crystal; symmetry; functional; result
Ga4Ta2Zr; I4/mmm; r²SCAN; "avg. Bader vol. (Zr) 15.8 Å^3; avg. Bader vol. (Ta) 16.5 Å^3; avg. Bader vol. (Ga) 17.4 Å^3"
CsMnO4; Pnma; r²SCAN; "avg. Bader vol. (Cs) 34.0 Å^3; avg. Bader vol. (Mn) 7.2 Å^3; avg. Bader vol. (O) 18.1 Å^3"
HHoO12P4; P21/c; r²SCAN; "avg. Bader vol. (Ho) 13.1 Å^3; avg. Bader vol. (H) 1.4 Å^3; avg. Bader vol. (P) 2.9 Å^3; avg. Bader vol. (O) 16.7 Å^3"
AlBa2O6Te; R-3m; r²SCAN; "avg. Bader vol. (Ba) 22.7 Å^3; avg. Bader vol. (Al) 3.4 Å^3; avg. Bader vol. (Te) 10.5 Å^3; avg. Bader vol. (O) 13.8 Å^3"
AlBa2InPt6; R-3m; r²SCAN; "avg. Bader vol. (Ba) 27.3 Å^3; avg. Bader vol. (Pt) 25.2 Å^3; avg. Bader vol. (In) 19.2 Å^3; avg. Bader vol. (Al) 5.6 Å^3"
MnRh5S8; F-43m; r²SCAN; "avg. Bader vol. (Mn) 13.7 Å^3; avg. Bader vol. (Rh) 15.1 Å^3; avg. Bader vol. (S) 19.5 Å^3"
Ag3ScY2; P4/mmm; r²SCAN; "avg. Bader vol. (Y) 17.1 Å^3; avg. Bader vol. (Sc) 12.4 Å^3; avg. Bader vol. (Ag) 29.4 Å^3"
La3Pd2Ag9; Immm; r²SCAN; "avg. Bader vol. (La) 22.9 Å^3; avg. Bader vol. (Pd) 19.9 Å^3; avg. Bader vol. (Ag) 21.4 Å^3"
Ga12Mg17; I-43m; r²SCAN; "avg. Bader vol. (Mg) 8.5 Å^3; avg. Bader vol. (Ga) 34.5 Å^3"
Ga5NpPt; P4/mmm; r²SCAN; "avg. Bader vol. (Np) 20.3 Å^3; avg. Bader vol. (Pt) 22.9 Å^3; avg. Bader vol. (Ga) 17.2 Å^3"
CoF12Os2; P-1; r2SCAN+U+rVV10; "avg. Bader vol. (Co) 9.0 Å^3; avg. Bader vol. (Os) 10.4 Å^3; avg. Bader vol. (F) 13.4 Å^3"
Au2CaMg9; I41/amd; r²SCAN; "avg. Bader vol. (Ca) 18.3 Å^3; avg. Bader vol. (Mg) 12.7 Å^3; avg. Bader vol. (Au) 59.1 Å^3"